Calculated properties

* C10H16O5 (P1), at 2 GPa: rVV10 lattice constant a 5.666 Å, lattice constant b 6.297 Å, lattice constant c 7.060 Å, density 1.582 g/cm³, mean distance to the nearest neighbour 1.144 Å, shortest distance from H to its first shell of neighbours 0.990 Å
* UCoSn5 (P4/mmm): PET-OMat-S (machine-learned potential) (remark: without LO-TO splitting) highest zone-center phonon frequency 169 cm-1